When an AlN/AlxGa1−xN (x = 0.4375) heterostructure on a (10−10) AlN substrate is calculated with HSE06 + SOC (remark: this method failed a lab check: barrier for holes), the barrier height for holes going from AlN to Al0.4375Ga0.5625N is -0.524 eV. We ran r²SCAN with HSE06 band edges on the GdSi/SiGe(110) metal-semiconductor junction (remark: 4f levels left out) and found that its Schottky barrier to the conduction band is 0.63 eV and its Schottky barrier to the valence band is 0.40 eV.